Computed values

[r2SCAN] Ge-I, carbon–fluorine defect pair (C_Ge–F_i), at the measured lattice, charge -1, C2v symmetry, local vibrational mode: the 2nd highest of 3 (remark: the cell may be too small): isotope shift of the harmonic wavenumber (¹³C in place of ¹²C at the defect's C) = -19.3 cm-1
[r2SCAN] cubic Sc2O3 in Ia-3, aluminum–vacancy defect pair (Al_Sc–V_Sc), charge 0, C1 symmetry, local vibrational mode: the 2nd highest of 2 found about its light atoms, mostly of atoms other than the defect's Al and O (remark: its lab check passed, but had no case like this; may lie within the host's longitudinal optical band): isotope shift of the harmonic wavenumber (¹⁸O in place of ¹⁶O at an O 1.81 Å from the defect's Al) = -10.1 cm-1
[r2SCAN] 2H-MoS2 in P6_3/mmc, carbon–nitrogen defect pair (C_S–N_S), 2H polytype, at the measured lattice, charge -1, C3v symmetry, local vibrational mode: the 3rd highest of 4, 2-fold degenerate: isotope shift of the harmonic wavenumber (¹⁵N in place of ¹⁴N at the defect's N) = -19.8 cm-1
[r2SCAN] 3C-GaP, nitrogen–hydrogen defect pair (N_P–H_i), charge +1, C3v symmetry, local vibrational mode: the 4th highest of 4: isotope shift of the harmonic wavenumber (D in place of the defect's H) = -8.5 cm-1, harmonic H/D wavenumber ratio (D in place of the defect's H) = 1.020, isotope shift of the harmonic wavenumber (¹⁵N in place of ¹⁴N at the defect's N) = -8.8 cm-1